First-principles data

optB88-vdW//rev-vdW-DF2 run on elementary step SiH* → H* + Si* on the Si-terminated NiSi2(111) slab (remark: the same calculation in rev-vdW-DF2 missed its lab check; no saddle, and the path may rise further) finished: E_max(proposed path) − E(adsorbed reactant) = 0.14 eV